Calculated properties

Hf3 O8 V1 (P4̄m2) by CHGNet 0.3.0 (machine-learned potential) → volume 11.0 Å³/atom
Bi1 O6 Sb1 Ti2 (Cm) by DFT (PBE) → density of states within about 0.2 eV of the Fermi level 0.321 states/eV per atom, spin polarisation near the Fermi level 60.13 %, largest spin moment on one atom 0.652 μB
Hf2 Mo1 N5 Ti2 (R3m) by SevenNet-0 (machine-learned potential) (remark: without LO-TO splitting) → highest zone-center phonon frequency 539 cm-1
ordered KAgSe₀.₅Te₀.₅ (P4mm), +2.4% uniaxial strain along [001] by DFT (PBEsol) (remark: without LO-TO splitting) → highest zone-center phonon frequency 142 cm-1